* a 6-layer stack of WS2 in AbA CaC AbA CaC AbA BcB stacking, sites lettered from the bottom, anions in capitals: r2SCAN+rVV10 (remark: not checked against measurements) change in average atomic-site electrostatic potential from layer 4 to layer 5 (numbered from the bottom up) -55.1 mV, sheet density of electrons donated by layer 4 to layer 5 above 1.71 ×10¹² cm⁻², change in average atomic-site electrostatic potential from layer 5 to layer 6 (numbered from the bottom up) -60.5 mV, sheet density of electrons donated by layer 5 to layer 6 above 1.70 ×10¹² cm⁻²